orthorhombic tin germanide (Sn3Ge) in #33 by r²SCAN → ΔHf 0.04 eV per atom